First-principles data

ωB97M-V//ωB97X-D3(BJ) run on gaseous TaCl4(OAc), name: (acetato)tetrachlorotantalum finished: proportion of Ta 5d character in the extra electron's orbital in the optimised anion structure = 70 %, proportion of Cl 3p character in the extra electron's orbital in the optimised anion structure = 20 %, proportion of C 2p character in the extra electron's orbital in the optimised anion structure = 4 %, contribution from outside the free atoms' occupied shells to the extra electron's orbital in the optimised anion = 6 %, r_rms of the extra electron's orbital in the relaxed anion = 1.7 Å
ωB97M-V//ωB97X-D3(BJ) run on gaseous TaH2Cl3, name: trichlorodihydridotantalum finished: proportion of Ta 5d character in the extra electron's orbital in the optimised anion structure = 78 %, proportion of Cl 3p character in the extra electron's orbital in the optimised anion structure = 17 %, contribution from outside the free atoms' occupied shells to the extra electron's orbital in the optimised anion = 6 %, r_rms of the extra electron's orbital in the relaxed anion = 1.6 Å